Nb10SnPb (space group C2/m) (-2.25% [100] uniaxial strain, lateral dimensions fixed) was studied in r²SCAN, where its N(E) within ~0.4 eV of E_F equals 0.777 states/eV per atom, its E(ε) − E(0) equals 6.811 meV per atom and its applied uniaxial stress (σ > 0 for tension) equals -5.421 GPa.
NbMoPt6 (space group P-6m2) was studied in GAM, where its N(E) within ~0.4 eV of E_F equals 0.737 states/eV per atom.
Within AM05, MnFeSi8 (space group Cmmm) is found to have a N(E) within ~0.4 eV of E_F of 0.483 states/eV per atom and a largest atomic spin magnetic moment of 0.001 μ_B.
Within r2SCAN+SOC, Ti4ZrV3C4 (space group R3m) is found to have a N(E) within ~0.4 eV of E_F of 0.740 states/eV per atom.
Within LDA (VWN), Ti2WAl (space group P4/mmm) is found to have a N(E) within ~0.4 eV of E_F of 0.687 states/eV per atom.
Within LDA (VWN), HfMo2PtS8 (space group C2/m) is found to have a N(E) within ~0.4 eV of E_F of 0.507 states/eV per atom.
Within r²SCAN, Ta9SnPb2 (space group C2/m) is found to have a N(E) within ~0.4 eV of E_F of 0.625 states/eV per atom, a G_VRH of 50.77 GPa, an E_Hill of 139.3 GPa, a frequency of the highest optical mode at Γ in the computed cell of 210.9 1/cm, a ν (Hill average) of 0.372 and a longitudinal sound velocity v_l (polycrystalline) of 3.965 km/s.
CaCdGe (space group P4/nmm) was studied in GGA-PBEsol, where its N(E) within ~0.4 eV of E_F equals 0.257 states/eV per atom.